isolated neutral Zn–W atom pair, unrestricted formalism, lowest electronic state obtained by scalar-relativistic r2SCAN → 2M_S at R = 1.4 Å 4, 2M_S at R = 1.5 Å 4, 2M_S at R = 1.6 Å 4, 2M_S at R = 1.8 Å 6, 2M_S at R = 2 Å 6, 2M_S at R = 2.2 Å 6
isolated neutral Rh–Tl atom pair, unrestricted formalism, lowest electronic state obtained by scalar-relativistic Hartree-Fock (remark: unlike r2SCAN's) → 2M_S at R = 1.8 Å 2, 2M_S at R = 2 Å 2
isolated neutral Ge–Hg atom pair, unrestricted formalism, lowest electronic state obtained by scalar-relativistic r2SCAN (remark: spin-contaminated, so the true ground state's may differ) → 2M_S at R = 0.35 Å 2
isolated neutral Lu–W atom pair, unrestricted formalism, lowest electronic state obtained by scalar-relativistic r2SCAN → 2M_S at R = 0.9 Å 1, 2M_S at R = 1 Å 1, 2M_S at R = 1.1 Å 1, 2M_S at R = 1.2 Å 1, 2M_S at R = 1.3 Å 1, 2M_S at R = 1.4 Å 1